Simulation summary

Compound  Symmetry  System  Theory  Remark  Result
cubic La2O3  Ia-3  platinum interstitial  HSE06  a lower state may be missing; a charge may not be stable; the guest may have taken a host atom's site; a further charge may be stable; this method missed its lab check  lower end of the stable charge-state range -2 e
antiferrodistortive SrTiO3  -  manganese replacing titanium, charge 0, spin 3/2, about C1 symmetry, nucleus: O with 1 Mn at 1.94 Å, 1 Ti at 1.94 Å and 3 Sr at 2.67 to 2.78 Å, 1.94 Å from the atom with the most spin  HSE06  some of the distortion may be the host's own; its structure isn't quite that of the measured centre  local p-channel spin population (PAW-sphere projection) -0.004 electrons
Mo2C  Pbcn  iron hopping between interstitial positions, lattice constants a < c < b  PBEsol on r2SCAN geometries  not checked against measurements  barrier to migration parallel to the (010) plane 0.83 eV; barrier to long-range 3D migration 1.16 eV; highest saddle-point energy along the Fe diffusion path relative to bulk Fe 4.44 eV
single Ne atom on a pristine freestanding 1H-MoTe2 monolayer  -  -  rev-vdW-DF2 on r2SCAN+rVV10 geometries  r2SCAN+rVV10 missed its lab check on the few such cases measured  Ead at the equilibrium physisorption distance (negative means bound) -0.038 eV; E_ads at the in-pore minimum (free-gas reference, negative if exothermic) 5.02 eV
gaseous NsBu2  -  name: di-sec-butylaminyl radical  G0W0@ωB97X-D3(BJ)//ωB97X-D3(BJ)  not checked against measurements  vertical ionization energy from occupied level 7 (counted from the HOMO, degenerate levels as one) 12.1 eV; vertical ionization energy from occupied level 8 (counted from the HOMO, degenerate levels as one) 12.3 eV; vertical ionization energy from occupied level 9 (counted from the HOMO, degenerate levels as one) 12.3 eV; vertical ionization energy from occupied level 10 (counted from the HOMO, degenerate levels as one) 12.6 eV; vertical ionization energy from occupied level 11 (counted from the HOMO, degenerate levels as one) 13.1 eV; vertical ionization energy from occupied level 12 (counted from the HOMO, degenerate levels as one) 13.5 eV
4H-SiC  -  complex of magnesium replacing silicon and magnesium replacing silicon, 4H polytype, charge -1, spin 3/2, on the hexagonal site of Si and the quasi-cubic site of Si, about C1 symmetry, nucleus: Mg with 4 C at 2.05 to 2.17 Å, part of the defect, 2.07 Å from the atom with the most spin  r2SCAN on HSE06 geometries  the sign means little, as η is near 1  ²⁵Mg NQCC 11.8 MHz
anatase TiO2  I41/amd  Mn on Ti's site, net spin 3 μB at charge 0 and 4 μB at charge -1  DD-r2SCAN  such values missed their lab check  vertical luminescence energy for conduction-band electron capture, initial defect charge 0 0.38 eV; vertical optical ionization energy, electron to the conduction band, initial charge state -1 2.58 eV
AlN  -  complex of hafnium replacing aluminum and yttrium replacing aluminum, charge -1, spin 1, about Cs symmetry, nucleus: N with 3 Al at 1.86 to 1.88 Å, 1 Hf at 2.12 Å and 1 Y at 2.97 Å, 2.12 Å from the atom with the most spin  r2SCAN on HSE06 geometries  -  ¹⁴N quadrupole coupling constant e²qQ/h -0.92 MHz; Voronoi spin population of the atom 0.105 electrons
tantalum adatom on palladium (100)  -  -  transition-state theory on r2SCAN+rVV10 with PBEsol's prefactor  this method missed its lab check on barriers; the adatom is metastable, as it's lower once it enters or rearranges the surface; the program warned about an electronic state; the slab's magnetism may be an artefact  hopping rate per path in the easiest direction at 25 °C 1.4e-22 s⁻¹; hopping rate per path in the easiest direction at 100 °C 1.1e-15 s⁻¹; hopping rate per path in the easiest direction at 250 °C 8.1e-08 s⁻¹; hopping rate per path in the easiest direction at 400 °C 0.0019 s⁻¹
Ga7AlAs8  F-43m  Hf on Ga's site, an ordered alloy, on the 24g site with 4 As neighbours at a mean 2.46 Å  HSE06  this method missed its lab check  highest stable charge state 1 e; lower end of the stable charge-state range 0.00 e
ordered In0.5Al0.5P  P-4m2  niobium replacing aluminum  r2SCAN with HSE06 band edges  less sure for a partly filled d or f shell  (2+/+) double donor level above the valence band 0.34 eV; (2+/+) double donor level below the conduction band 1.93 eV; (+/0) donor level above the valence band 0.88 eV; donor ionization energy (+/0) 1.39 eV; acceptor ionization energy (0/-) 2.15 eV; (0/-) acceptor level below the conduction band 0.12 eV
(2×2)-O/Ru(0001) (0.25 ML, hcp hollow)  -  Si atom (bonded to 3 O and C) of intact adsorbed Si(nPr)(OMe)3, areal coverage of 0.57 per square nanometer  r2SCAN ΔSCF on r2SCAN+rVV10 geometries  its lab check passed, but had no case like this  binding energy of the Si 2p3/2 photoemission line (zero at the Fermi level, calibrated using one measured line) 102.25 eV
Zn-Si co-doped h-BN-like GaN (8.33% Zn, 8.33% Si of cation sites), constrained to be planar  -  pinned to the wurtzite polymorph's (0001) surface mesh, biaxial in-plane strain of 0%, cation disorder from a single Ga40Zn4Si4N48 SQS  r2SCAN+rVV10  -  effective number of nearest neighbors of Ga 3.1; average bond length of Ga 1.853 Å; effective number of nearest neighbors of Zn 3.1; average bond length of Zn 1.893 Å; effective number of nearest neighbors of Si 3.3; average bond length of Si 1.727 Å
MgO  -  complex of gallium replacing magnesium and gallium replacing magnesium, q = +1, S = 1/2, approximately C_2v symmetry  r2SCAN on HSE06 geometries  this charge is never the stable one  total spin-up minus spin-down population of the Ga atoms 0.37 electrons; total spin-up minus spin-down population of the Mg atoms 0.11 electrons; total spin-up minus spin-down population of the O atoms 0.52 electrons
Be/Ti co-substituted wurtzite GaN with cation-site fractions of 12.5% Be and 12.5% Ti  -  0 GPa, one Ga36Be6Ti6N48 quasirandom supercell, spatially uniform +P to −P switching through P6_3/mmc  HSE06 on r2SCAN+rVV10 geometries  not checked against measurements  switching barrier Eb 339.3 meV per formula unit
aqueous cleavage of the Si-O bond of Si((CH2)3NH2)(OH)2-OSiH3 (a cluster model of a low-k film or a silane's monolayer) by water (helped by H3PO4)  -  extra explicit waters: 3, etchant: 1 M, mechanism: associative  r2SCAN-D4/SMD//B3LYP-D4  this method missed its lab check; the change with temperature is unreliable  log10 of the reaction rate per bond in 1/s from the Eyring equation at 80 °C with 1 M etchant 3.2; log10 of the reaction rate per bond in 1/s from the Eyring equation at 160 °C with 1 M etchant 4.8
ZrF3 adsorbed on Si-terminated ZrSi2(021) (axes c < a < b)  -  -  detailed balance with unit sticking on r2SCAN+rVV10//rev-vdW-DF2  the same calculation in rev-vdW-DF2 missed its lab check on binding energies  log10(kd/s⁻¹) for desorption at 200 °C -16.0; log10(kd/s⁻¹) for desorption at 300 °C -10.2; log10(kd/s⁻¹) for desorption at 400 °C -6.1
gas-phase dissociative ionization e⁻ + BMe3(SMe2) → BMe2(SMe2) + CH3⁺ + 2 e⁻  -  -  PBE0-D3(BJ)//ωB97X-D3(BJ)  not checked against measurements  thermochemical reaction threshold ΔE(0 K) 13.59 eV
anatase TiO2 with 1 In for Ti and 1 V for Ti in 16 formula units  -  lowest arrangement found, stress-free, space group P1, the ideal anatase cell's axes a ≤ b, single domain at 0 K and fixed strain  PBEsol  the same calculation in r2SCAN+rVV10 missed its lab check; a very soft mode makes the permittivity uncertain along one axis; the cell is polar, so this may be a frozen ferroelectric's response  lowest principal static dielectric constant 28.6; middle eigenvalue of the static dielectric tensor 52.1; largest principal static dielectric constant 171
Ru2Al3  I4/mmm  freestanding [110]-oriented nanowire, 1.21 nm in diameter,, 37 atoms per unit cell, composition Al22Ru15  r2SCAN  -  fractional coordination loss 1 − ⟨Z⟩/Z_bulk of the ideal cut (neighbors within 3.18 Å) 22 %; fraction of atoms with CN < CN_bulk in the ideal bulk-truncated structure 68 %
Al2O3/InP(001) stack (In-terminated substrate)  -  P atom (bonded to 4 In at 2.60 to 2.69 Å; 2.6 Å from the defect's centre; 1.6 Å into the InP from the interface) at an In dangling bond (backed by two P and one O) (charge +1; 0.6 Å into the InP from the interface) in a stack  HSE06 ΔSCF  atoms' shifts narrowly missed their lab check; one small model of the interface; the defect has rebonded away from its first site  P 2p binding energy shift referenced to the average in the interior of defect-free InP 0.62 eV
reaction Mo(PhEt)2* → Mo(PhEt)* + PhEt* on Mo(321) precovered with 0.6 PhEt per nm²  -  1.67 nm² cell, PhEt: ethylbenzene  rev-vdW-DF2  this method missed its lab check on clean surfaces' barriers  ETS(covered) − ETS(clean), both relative to the gas phase 0.28 eV
amorphous Ga2O3  -  Ga atom (bonded to 4 O; 3.69 Å from the defect) at an O vacancy with one H 2.5 Å away (charge -1; as H on metal; the missing O was bonded to 3 Ga; the metals nearest to the vacant site are Ga at 1.1 Å, Ga at 1.6 Å, Ga at 2.5 Å, Ga at 3.1 Å and Ga at 3.4 Å)  HSE06 on r2SCAN geometries  such values missed their lab check; a learned potential made the glass; metals trap two of the electrons  C_Q (e²qQ/h) of ⁷¹Ga 33.0 MHz
ZnTe  F-43m  mode I cleavage on (111), stepped cleavage, 8.65 × 8.65 Å surface cell, γ = 60°  HSE06 on r2SCAN geometries  not checked against measurements; may depend on the slab's thickness  relaxed W_sep (two-surface total, lowest-energy r2SCAN geometry found) 0.828 J/m2